r²SCAN predicts that Hf4SnS8 (R-3m) has an electrons per atom (filled shells, Hf 5d) of 2.8, an electrons per atom (filled shells, Sn 5s) of 1.9, a band centre from the Fermi level (filled shells, Sn 5s) of -6.80 eV, an electrons per atom (filled shells, Sn 5p) of 1.4, an electrons per atom (filled shells, S 3p) of 4.6 and a band centre from the Fermi level (filled shells, S 3p) of -4.41 eV. r²SCAN predicts that monoclinic Pr2Te4O11 (C2/c, No. 15) has an electrons per atom (filled shells, Pr 5d) of 1.1, a band centre from the valence band top (filled shells, Pr 5d) of -3.12 eV, an electrons per atom (filled shells, Te 5s) of 1.3, a band centre from the valence band top (filled shells, Te 5s) of -8.06 eV, an electrons per atom (filled shells, Te 5p) of 1.9 and a band centre from the valence band top (filled shells, Te 5p) of -4.13 eV. r²SCAN gives orthorhombic La2InGa2 (Cmmm, No. 65) an electrons per atom (filled shells, In 5p) of 2.0, a band centre from the Fermi level (filled shells, In 5p) of -1.58 eV, an electrons per atom (filled shells, Ga 4s) of 1.0, a band centre from the Fermi level (filled shells, Ga 4s) of -6.45 eV, an electrons per atom (filled shells, Ga 4p) of 2.2 and a band centre from the Fermi level (filled shells, Ga 4p) of -2.20 eV. r2SCAN+rVV10 gives LaIn2Bi (P4/mmm) an electrons per atom (filled shells, In 5p) of 1.7, a band centre from the Fermi level (filled shells, In 5p) of -2.71 eV, an electrons per atom (filled shells, Bi 6s) of 1.6, a band centre from the Fermi level (filled shells, Bi 6s) of -11.01 eV, an electrons per atom (filled shells, Bi 6p) of 3.1 and a band centre from the Fermi level (filled shells, Bi 6p) of -2.77 eV. r2SCAN+rVV10 gives monoclinic C28H22CuF12N8OP2 (C2, No. 5) an electrons per atom (filled shells, F 2p) of 5.6 and a band centre from the valence band top (filled shells, F 2p) of -5.28 eV. r²SCAN predicts that trigonal Cs3Hg2CdF9 (P-3m1, No. 164) has an electrons per atom (filled shells, F 2p) of 5.8 and a band centre from the valence band top (filled shells, F 2p) of -2.43 eV. r²SCAN gives orthorhombic CrFeAs2 (Pnnm, No. 58) an electrons per atom (filled shells, As 4p) of 3.8 and a band centre from the Fermi level (filled shells, As 4p) of -3.80 eV. r²SCAN predicts that BaZn3As3 (Pm-3n) has an electrons per atom (filled shells, Ba 5p) of 6.0, a band centre from the Fermi level (filled shells, Ba 5p) of -14.61 eV, an electrons per atom (filled shells, Zn 3d) of 10, a band centre from the Fermi level (filled shells, Zn 3d) of -7.41 eV, an electrons per atom (filled shells, As 4s) of 1.8 and a band centre from the Fermi level (filled shells, As 4s) of -10.95 eV. r²SCAN predicts that Rh6SiB3 (P21/m) has an electrons per atom (filled shells, Rh 4d) of 8.2, a band centre from the Fermi level (filled shells, Rh 4d) of -3.04 eV, an electrons per atom (filled shells, Si 3p) of 2.5, a band centre from the Fermi level (filled shells, Si 3p) of -4.70 eV, an electrons per atom (filled shells, B 2p) of 2.3 and a band centre from the Fermi level (filled shells, B 2p) of -4.51 eV. r2SCAN+rVV10 gives rhombohedral RbK2Au3As2 (R-3m, No. 166) an electrons per atom (filled shells, As 4s) of 1.7, a band centre from the valence band top (filled shells, As 4s) of -10.27 eV, an electrons per atom (filled shells, As 4p) of 4.2 and a band centre from the valence band top (filled shells, As 4p) of -2.09 eV. r²SCAN gives orthorhombic Ba3CrN4 (Pnma, No. 62) an electrons per atom (filled shells, Ba 5p) of 5.9, a band centre from the valence band top (filled shells, Ba 5p) of -12.24 eV, an electrons per atom (filled shells, Cr 3d) of 4.4, a band centre from the valence band top (filled shells, Cr 3d) of -3.02 eV, an electrons per atom (filled shells, N 2p) of 4.3 and a band centre from the valence band top (filled shells, N 2p) of -1.80 eV. r²SCAN gives orthorhombic Ca3Bi2O7 (Cmc21, No. 36) an electrons per atom (filled shells, Bi 6s) of 1.4, a band centre from the Fermi level (filled shells, Bi 6s) of -9.20 eV, an electrons per atom (filled shells, Bi 6p) of 1.3, a band centre from the Fermi level (filled shells, Bi 6p) of -5.02 eV, an electrons per atom (filled shells, O 2p) of 5.1 and a band centre from the Fermi level (filled shells, O 2p) of -3.22 eV. r²SCAN predicts that orthorhombic BaSr2Pd (Pnna, No. 52) has an electrons per atom (filled shells, Ba 5p) of 6.0, a band centre from the Fermi level (filled shells, Ba 5p) of -14.46 eV, an electrons per atom (filled shells, Pd 4d) of 9.7 and a band centre from the Fermi level (filled shells, Pd 4d) of -3.05 eV. r²SCAN predicts that tetragonal Rh5Ir2Zn (I4/mmm, No. 139) has an electrons per atom (filled shells, Rh 4d) of 8.2, a band centre from the Fermi level (filled shells, Rh 4d) of -2.91 eV, an electrons per atom (filled shells, Ir 5d) of 7.8, a band centre from the Fermi level (filled shells, Ir 5d) of -3.86 eV, an electrons per atom (filled shells, Zn 3d) of 10 and a band centre from the Fermi level (filled shells, Zn 3d) of -7.02 eV. r²SCAN predicts that tetragonal Rb3Li2GaMo4O16 (I-42d, No. 122) has an electrons per atom (filled shells, Mo 4d) of 3.4, a band centre from the valence band top (filled shells, Mo 4d) of -3.24 eV, an electrons per atom (filled shells, O 2p) of 4.8 and a band centre from the valence band top (filled shells, O 2p) of -1.62 eV. r²SCAN gives triclinic NdFeGe2 (P-1, No. 2) an electrons per atom (filled shells, Ge 4p) of 2.9 and a band centre from the Fermi level (filled shells, Ge 4p) of -3.21 eV. r²SCAN gives ScCu4Sn (F-43m) an electrons per atom (filled shells, Sc 3d) of 2.0, a band centre from the Fermi level (filled shells, Sc 3d) of -2.97 eV, an electrons per atom (filled shells, Cu 3d) of 9.7, a band centre from the Fermi level (filled shells, Cu 3d) of -3.86 eV, an electrons per atom (filled shells, Sn 5s) of 1.4 and a band centre from the Fermi level (filled shells, Sn 5s) of -8.68 eV. r2SCAN+rVV10 gives cubic DyPo (Fm-3m, No. 225) an electrons per atom (filled shells, Dy 5d) of 2.3, a band centre from the Fermi level (filled shells, Dy 5d) of -3.22 eV, an electrons per atom (filled shells, Po 6p) of 4.4 and a band centre from the Fermi level (filled shells, Po 6p) of -4.57 eV. r²SCAN gives trigonal IrPt2Sb6 (P-31m, No. 162) an electrons per atom (filled shells, Ir 5d) of 8.2, a band centre from the Fermi level (filled shells, Ir 5d) of -2.85 eV, an electrons per atom (filled shells, Pt 5d) of 9.0, a band centre from the Fermi level (filled shells, Pt 5d) of -4.09 eV, an electrons per atom (filled shells, Sb 5s) of 1.7 and a band centre from the Fermi level (filled shells, Sb 5s) of -9.43 eV. r2SCAN+U predicts that tetragonal LaAcCr2O8 (I-4m2, No. 119) has an electrons per atom (filled shells, La 5d) of 1.0, a band centre from the valence band top (filled shells, La 5d) of -4.53 eV, an electrons per atom (filled shells, La 4f) of 0.2, a band centre from the valence band top (filled shells, La 4f) of -3.57 eV, an electrons per atom (filled shells, Cr 3d) of 3.9 and a band centre from the valence band top (filled shells, Cr 3d) of -4.98 eV. r²SCAN predicts that tetragonal La2Pd4AgGa3 (P-4m2, No. 115) has an electrons per atom (filled shells, Ag 4d) of 9.8, a band centre from the Fermi level (filled shells, Ag 4d) of -5.03 eV, an electrons per atom (filled shells, Ga 4s) of 1.2, a band centre from the Fermi level (filled shells, Ga 4s) of -6.56 eV, an electrons per atom (filled shells, Ga 4p) of 2.1 and a band centre from the Fermi level (filled shells, Ga 4p) of -2.68 eV. r2SCAN+rVV10 predicts that monoclinic BaAgSnTe3 (P21/m, No. 11) has an electrons per atom (filled shells, Ag 4d) of 9.9, a band centre from the Fermi level (filled shells, Ag 4d) of -4.28 eV, an electrons per atom (filled shells, Ba 5p) of 6.0, a band centre from the Fermi level (filled shells, Ba 5p) of -13.53 eV, an electrons per atom (filled shells, Sn 5s) of 1.7 and a band centre from the Fermi level (filled shells, Sn 5s) of -6.46 eV. r²SCAN predicts that cubic Y3Mg3C (Fd-3m, No. 227) has an electrons per atom (filled shells, Y 4d) of 2.2, a band centre from the Fermi level (filled shells, Y 4d) of -1.40 eV, an electrons per atom (filled shells, C 2p) of 3.4 and a band centre from the Fermi level (filled shells, C 2p) of -1.82 eV. r²SCAN predicts that tetragonal Sc5Rh4Sn (P4/mmm, No. 123) has an electrons per atom (filled shells, Sc 3d) of 1.8, a band centre from the Fermi level (filled shells, Sc 3d) of -2.56 eV, an electrons per atom (filled shells, Rh 4d) of 8.4, a band centre from the Fermi level (filled shells, Rh 4d) of -2.91 eV, an electrons per atom (filled shells, Sn 5s) of 1.5 and a band centre from the Fermi level (filled shells, Sn 5s) of -7.71 eV. r²SCAN predicts that tetragonal PtZnGa (P4/nmm, No. 129) has an electrons per atom (filled shells, Pt 5d) of 9.2, a band centre from the Fermi level (filled shells, Pt 5d) of -3.79 eV, an electrons per atom (filled shells, Zn 3d) of 10, a band centre from the Fermi level (filled shells, Zn 3d) of -7.25 eV, an electrons per atom (filled shells, Ga 4s) of 1.2 and a band centre from the Fermi level (filled shells, Ga 4s) of -6.82 eV. r²SCAN gives tetragonal NbAu8 (I4/mmm, No. 139) an electrons per atom (filled shells, Nb 4d) of 4.3, a band centre from the Fermi level (filled shells, Nb 4d) of -2.52 eV, an electrons per atom (filled shells, Au 5d) of 9.7 and a band centre from the Fermi level (filled shells, Au 5d) of -4.49 eV. r²SCAN gives tetragonal BaAg2Al6 (P4/mmm, No. 123) an electrons per atom (filled shells, Ba 5p) of 6.0, a band centre from the Fermi level (filled shells, Ba 5p) of -13.50 eV, an electrons per atom (filled shells, Ag 4d) of 9.7, a band centre from the Fermi level (filled shells, Ag 4d) of -5.53 eV, an electrons per atom (filled shells, Al 3p) of 2.2 and a band centre from the Fermi level (filled shells, Al 3p) of -3.86 eV. r2SCAN+U gives Rb3U3Ge2O13 (P-62c) an electrons per atom (filled shells, Rb 4p) of 6.0, a band centre from the valence band top (filled shells, Rb 4p) of -10.01 eV, an electrons per atom (filled shells, U 6d) of 1.6, a band centre from the valence band top (filled shells, U 6d) of -3.75 eV, an electrons per atom (filled shells, U 5f) of 2.5 and a band centre from the valence band top (filled shells, U 5f) of -1.52 eV. r²SCAN predicts that cubic YbPdCu4 (F-43m, No. 216) has an electrons per atom (filled shells, Cu 3d) of 9.7 and a band centre from the Fermi level (filled shells, Cu 3d) of -3.14 eV. r²SCAN gives TlIn2IO8 (Cmmm) an electrons per atom (filled shells, Tl 6s) of 0.8, a band centre from the valence band top (filled shells, Tl 6s) of -5.13 eV, an electrons per atom (filled shells, Tl 6p) of 0.7, a band centre from the valence band top (filled shells, Tl 6p) of -2.94 eV, an electrons per atom (filled shells, In 5s) of 0.5 and a band centre from the valence band top (filled shells, In 5s) of -5.08 eV. r²SCAN gives trigonal KNaHfF6 (P-31c, No. 163) an electrons per atom (filled shells, K 3p) of 6.0, a band centre from the valence band top (filled shells, K 3p) of -8.46 eV, an electrons per atom (filled shells, Hf 5d) of 1.4, a band centre from the valence band top (filled shells, Hf 5d) of -1.83 eV, an electrons per atom (filled shells, F 2p) of 5.6 and a band centre from the valence band top (filled shells, F 2p) of -0.84 eV. r²SCAN predicts that La4Sn5Ge2 (P2/m) has an electrons per atom (filled shells, La 5d) of 2.2, a band centre from the Fermi level (filled shells, La 5d) of -2.16 eV, an electrons per atom (filled shells, La 4f) of 0.1, a band centre from the Fermi level (filled shells, La 4f) of -1.43 eV, an electrons per atom (filled shells, Sn 5s) of 1.4 and a band centre from the Fermi level (filled shells, Sn 5s) of -7.20 eV.